Calculated properties

| formula | space group | case | method | remark | result |
|---|---|---|---|---|---|
| cuprite cuprous oxide | - | H_i-Cl_O, charge -2, C1 symmetry, local vibrational mode: the 2nd highest of 3, mainly a stretch of Cu-H | RPBE at r²SCAN's lattice | the structure may be metastable in r2SCAN | harmonic wavenumber 1079 cm-1 |
| Se vacancy with added F near the interface of h-BN on monolayer WSe2 | - | 1.6 Å into the monolayer WSe2 from interface 1 | HSE06+D3(BJ) | one site in one model | net spin moment (charge state -2) 1 μB; length of the F atom's shortest bond, to W (charge state -2) 2.189 Å; intrinsic atomic orbital (IAO) charge of the F atom (charge state -2) -0.57 e; largest Hirshfeld spin of one atom, on W (charge state -2) 0.46 μB |
| initially bare diamond(100), with symmetric dimers (2×1), after adsorbing 7.9 Cl per nm² | - | removal of one surface atom as CCl2(g), 1.01 nm² cell | rev-vdW-DF2//r²SCAN+rVV10 | not checked against measurements; an upper bound; its electronic state is in doubt; r2SCAN+rVV10's magnetism here may be an artefact | removal energy (at the easiest site found, with any ligands taken from the surface) 8.42 eV |
| rutile GeO2 | P42/mnm | S on O's site next to a vacancy of O, in the lowest form on its migration path | DFT-HSE06 | a rival form or path lies close; not checked against measurements | relaxation volume (charge 0) 8.7 Å³ |
| amorphous Zn2SiO4 | - | reaction Si-O + CH3OH → Si-OCH3 + H-O of one molecule with one Si-O bond, at one 1.62 Å bond picked as typical, with the attacked Si bonded to 4 O, and the leaving O to 1 Si and 2 Zn at angles of 120° and 141° to the bond, in the product | r²SCAN+rVV10 | a learned potential made the glass; other bonds change too | distance from the attacked Si to the leaving O 3.32 Å; distance from the attacked Si to the molecule's O 1.68 Å; distance from the molecule's O to the transferred H 1.73 Å; distance from the leaving O to the transferred H 0.97 Å |
| gallium nitride | - | Mn_Ga-Mg_Ga, charge -1, spin 2, about Cs symmetry, nucleus: Ga with 4 N at 1.92 to 1.96 Å, 3.18 Å from the atom with the most spin, mean of 2 alike | DD-PBE0 on HSE06 geometries | - | quadrupole coupling eQVzz/h of ⁶⁹Ga -6.83 MHz; net spin on the atom (in its Voronoi cell) 0.014 electrons |
| gaseous BMe2(iPr) | - | name: isopropyldimethylborane | binary-encounter-Bethe (BEB) theory on G0W0 levels//ωB97X-D3(BJ) | not checked against measurements | total electron-impact ionization cross section at 12 eV 0.303 Å²; total electron-impact ionization cross section at 15 eV 1.93 Å²; total electron-impact ionization cross section at 20 eV 6.13 Å²; total electron-impact ionization cross section at 30 eV 12.1 Å²; total electron-impact ionization cross section at 50 eV 16.8 Å²; total electron-impact ionization cross section at 70 eV 17.6 Å² |
| Mo3Al | Pm-3n, No. 223 | La diffusion via vacancies, on Mo's site, paired with a vacancy of Mo, rich limits set by the pure elements or spontaneous vacancies, ignoring other compounds | DFT-r2SCAN | this method missed its lab check; diffusion in real samples may be far faster | activation energy of diffusion with equilibrium vacancies (Mo-rich) 5.68 eV; activation energy of diffusion with equilibrium vacancies (Al-rich) 5.34 eV |
| P diffusion along the Σ3 (111)[1-10] symmetric tilt grain boundary in bcc Mo | - | - | DFT-PBEsol | the same calculation in r2SCAN missed its lab check | energy of the substitutional P above the most stable state of P there 0.00 eV; energy of the P interstitial or interstitialcy above the most stable state of P there 0.01 eV |
| monoclinic zirconia | P2_1/c, No. 14 | Si_Zr-Cl_O, charge +1, on the O site with 3 Zr at 2.05 to 2.16 Å, atom: Si with 5 O at 1.71 to 1.86 Å and 1 Cl at 2.32 Å, part of the defect | r²SCAN ΔSCF | such values missed their lab check; the frozen core may make Si's shifts 10 to 20% too large | core-level Si 2p binding-energy shift (relative to Si on Zr's site at charge 0) 0.36 eV; initial-state part of the Si 2p shift (relative to Si on Zr's site at charge 0) 0.62 eV; final-state (screening) part of the Si 2p shift (relative to Si on Zr's site at charge 0) -0.26 eV |
| (Zn, La) co-substituted perovskite SrZrO3 (1 Zn on Zr sites and 2 La on Sr sites per 8 formula units) | - | lowest arrangement found, stress-free, space group P1, pseudocubic axes a ≤ b ≤ c | DFT (LDA) | the same calculation in PBEsol on the r2SCAN+rVV10 structure missed its lab check | optical permittivity along a 4.71; optical permittivity along b 4.78; optical permittivity along c 4.76 |
| SiH3SiH2SiH2/NiSi(111) adsorption system (Ni/Si-terminated, 7.8 Ni/nm² preadsorbed) | - | 1.16 nm² cell | rev-vdW-DF2 | an adsorbate has partly split; an adsorbed state may be short-lived | shortest bond from adsorbate Si to surface Ni 2.24 Å; shortest bond from adsorbate H to surface Ni 1.59 Å; longest Si-H bond length within the adsorbate 1.72 Å; longest Si-Si bond length within the adsorbate 2.74 Å |
| reaction Ti(CH3)(Cp)* → Ti(Cp)* + CH3* on Si/Ti-terminated Ti5Si3(0001) | - | - | RPBE//rev-vdW-DF2 | this method puts whole depositions too far uphill; the program warned about an electronic state | reaction energy (each species adsorbed separately) -1.29 eV |
| parallel bilayer of boron phosphide midway between Ab Bc and Ab Ca stacking | - | sites lettered from the bottom, anions in capitals | optB86b-vdW | not checked against measurements | energy relative to Ab Bc stacking 10.70 meV per unit cell; interlayer spacing between the facing atomic planes 3.696 Å |
| ordinary Hf-O bond near the o-phase Hf0.5Zr0.5O2(100)/a-SiO2 interface | - | 0.2 Å into the orthorhombic Hf0.5Zr0.5O2 from interface 1, total charge 0, reaction: among the atoms of Hf-O + HF, a step that breaks Zr-O, Hf-O, Hf-O, Hf-O, Si-O and F-H and forms Zr-O, Hf-O, Hf-O, Si-F and O-H | DFT-r2SCAN | one path at one site in one model; a more direct path may be much lower; an end point may not be fully relaxed; not checked against measurements | forward barrier 1.47 eV |
| Ru substituted for Ti at the (131) twin boundary in TiSi2 (C54 structure) | - | 1.37 solute atoms per nm², with a the shortest axis and c the longest | DFT-r2SCAN | - | shortest Ru-Si distance 2.43 Å; Bader charge of the Ru solute -0.89 e; expansion normal to the boundary, relative to the clean one 0.04 Å |
| wurtzite AlN | P63mc | Li on Al's site next to interstitial H, charge +1, Cs symmetry, atom: the defect's H, with 1 N and 1 Li as neighbours | DFT-r2SCAN | the ground state's spin is unsure | on-site force constant (stiffest axis, with all other atoms held) 42.1 eV/Å²; on-site force constant (middle axis, with all other atoms held) 2.05 eV/Å²; on-site force constant (softest axis, with all other atoms held) 1.99 eV/Å²; harmonic zero-point energy with H less that with D 85 meV |
| Si0.5Ge0.5(100)-(2×1), one H per dimer atom, with 3.3 HCl nm⁻² adsorbed | - | 1.23 nm² cell | HSE06//r²SCAN+rVV10 | a rebuilt layer, which a real surface needn't reach; one random arrangement of the alloy; r2SCAN+rVV10 missed its lab check on level shifts | highest occupied level of the slab's upper half (relative to vacuum) -5.75 eV; lowest unoccupied level of the slab's upper half (relative to vacuum) -3.73 eV |
| (100)-oriented silicon with 13.5 × 10¹⁴ fluorine atoms/cm² added to its bare p(2×2) asymmetric-dimer surface | - | one impact of a neutral 25 eV Ne atom, incident along the normal, on a line that passes 0.72 Å from F 1.0 Å above the top and 1.81 Å from Si 0.2 Å below the top, slab at 0 K, at the moment of the greatest force on the projectile | PBEsol on r²SCAN geometries | not checked against measurements; one trajectory, not a mean | potential energy (relative to the slab at rest and the projectile far away) 9.09 eV |
| HfZrO4 | Pc | C on O's site next to interstitial H, on the O site with 2 Hf + 1 Zr neighbours at a mean 2.11 Å, net spin 1 μB at charge 0 and 0 μB at charge -1, in a metastable form at charge -1 | HISS | one charge is never the lowest (negative U); such values missed their lab check | vertical emission energy if radiative (electron capture at charge 0) 1.82 eV; vertical photoionization energy (electron release from charge -1) 4.23 eV |
| ferroelectric o-phase (Pca21) Hf0.5Zr0.5O2 (001) layer between two grounded W (110) contacts | - | 8 cation planes thick, ordered alloy, at -1% biaxial strain, bcc W strained to fit the film, abrupt single-domain model, polarization counted from cubic fluorite | PBEsol on r²SCAN+rVV10 geometries | not checked against measurements | out-of-plane electric field in the film (negative if it opposes the polarization) 2.1 MV/cm |
| Cr/Re(0001) (single adatom) | - | - | r²SCAN+rVV10 | functionals disagree on its spin | distance to the nearest Re atom (at its lowest site) 2.65 Å; height above the clean surface's outermost atom (at its lowest site) 2.12 Å; Bader charge (at its lowest site) 0.51 e; magnitude of its Hirshfeld spin moment (at its lowest site) 4.18 μB; energy in the hcp hollow less that in the fcc hollow -0.035 eV |
| hydroxylated α-cristobalite SiO2(101) (single silanols, 4.9 OH/nm²) | - | N atom (in C12H31GaN3; bonded to H, 2 C and Ga; donating an H bond to O) of reacted Ga(NEt2)3 (turned into C12H31GaN3 (with H from the slab, on O)), coverage 0.61 per nm² | PBEsol ΔSCF on r²SCAN+rVV10 geometries | not checked against measurements; other products may be lower | core-level N 1s binding-energy shift (relative to N bonded to 2 C and Ga in gaseous Ga(NEt2)3) 2.57 eV |
| the reaction Ti(CH3CH(CH2)CH3)CpCl2* → TiCpCl2* + CH3CH(CH2)CH3* on Al-terminated γ-TiAl(110) | - | - | harmonic transition-state theory on r²SCAN+rVV10//rev-vdW-DF2 | the same calculation in rev-vdW-DF2 missed its lab check on barriers; a lower path, on which other bonds change too, may exist; the slab's lower magnetic state isn't used | log10 of the forward rate constant in s⁻¹ (200 °C) 3.5; log10 of the forward rate constant in s⁻¹ (300 °C) 5.3; log10 of the forward rate constant in s⁻¹ (400 °C) 6.6 |
| gaseous Fe(CO)3(PF3) | - | name: tricarbonyl(trifluorophosphine)iron | binary-encounter-Bethe (BEB) theory on G0W0 levels//ωB97X-D3(BJ) | not checked against measurements; a ground state's spin is unsure | total electron-impact ionization cross section at 10 eV 0.354 Å²; total electron-impact ionization cross section at 12 eV 0.869 Å²; total electron-impact ionization cross section at 15 eV 1.64 Å²; total electron-impact ionization cross section at 20 eV 4.28 Å²; total electron-impact ionization cross section at 30 eV 9.90 Å²; total electron-impact ionization cross section at 50 eV 15.7 Å² |
| pristine Ru(0001) | - | band of the skeletal bend at N bonded to two C and two Ru (mixed with the antisymmetric Ru-N stretch of N bonded to two C and two Ru; the 2nd highest in wavenumber of 3 such; one mode per cell) at the reacting site before the step NMe2* → MeN=CH2* + H* (earlier: NMe2 is adsorbed alone), 1.0 nm² cell | r²SCAN+rVV10 | such values missed their lab check in r2SCAN+rVV10 | harmonic wavenumber 414 cm-1; harmonic wavenumber with D in place of H 374 cm-1 |
| MoI4/SiH3N(CH3)2 thermal ALD of MoSi2 on Mo/Si-terminated tetragonal MoSi2(110) | - | doses: 10 Pa for 2 s then 100 Pa for 10 s, with 5 s purges | a mean-field microkinetic model on optB88-vdW//rev-vdW-DF2 (worse than guessing on published processes) | this model missed its lab check; growth from the precursor alone may be false; some by-products' volatility is assumed; saturation is unsure, as dense layers rebuild the surface | lowest temperature of the ALD window (scanned from 50 to 400 °C) 300 °C; highest temperature of the ALD window (scanned from 50 to 400 °C) 325 °C |
| AlH(CH3)2/IrAl(110) adsorption system (Al/Ir-terminated, 3.9 Al/nm² preadsorbed) | - | 1.02 nm² cell | rev-vdW-DF2 | this method missed its lab check on clean surfaces; it may split as it lands | adsorption energy (negative if bound) -1.79 eV |
| gaseous CoCp(CO)(NCMe) | - | name: (acetonitrile)(carbonyl)(cyclopentadienyl)cobalt | ωB97M-V//ωB97X-D3(BJ) | a ground state's spin is unsure | electronic energy of the triplet relative to the singlet 0.03 eV |
| amorphous Ga2O3 (a-Ga2O3) | - | O atom (bonded to 3 Ga; 2.96 Å from the defect) at an O vacancy holding two H (charge +2; as one H on metal and a hydroxyl; the missing O was bonded to 3 Ga; nearest metals Ga at 1.8 Å, Ga at 1.8 Å, Ga at 2.3 Å, Ga at 2.9 Å and Ga at 3.3 Å) | HSE06 on r²SCAN geometries | such values missed their lab check; a learned potential made the glass | quadrupole coupling C_Q of ¹⁷O 6.67 MHz |
| Sn-N scission by H3PO4 at an oxidized Sn nitride surface (aqueous, cluster model Sn(OH)3-NHSn(OH)3) | - | 3 further explicit waters, etchant at 1 mol/L, a path on which the metal first binds the new group | LC-ωPBE-D3(BJ)/SMD//B3LYP-D4 | this method missed its lab check; the change with temperature is unreliable; rough, as its top isn't a saddle; the metal has fewer neighbors than in many solids, so may react far more easily than its film; the metal may hold too few waters; ωB97M-V's barriers on metals are below measured ones; forms with a further bridge, which can be much lower, were left out | log10 of the Eyring rate per bond in s⁻¹ (80 °C, 1 mol/L of etchant) 2.3; log10 of the Eyring rate per bond in s⁻¹ (160 °C, 1 mol/L of etchant) 4.2 |
| germanium | - | Bi_Ge-As_Ge, net spin 0 μB at charge +2 and 1 μB at charge +1 | HSE06 + one-dimensional multiphonon theory | one charge is never the lowest (negative U); the pair isn't bound at some charges; other routes probably dominate; such values missed their lab check badly, and real capture can be far faster | direct multiphonon capture cross-section at 300 K (hole capture at charge +1) 3.1e-18 cm²; direct multiphonon capture cross-section at 150 K (hole capture at charge +1) 1.9e-19 cm²; direct multiphonon capture cross-section at 450 K (hole capture at charge +1) 8.1e-18 cm²; direct multiphonon capture coefficient at 300 K (hole capture at charge +1) 5.9e-11 cm³/s; activation energy of the capture cross-section near 300 K (hole capture at charge +1) 0.08 eV |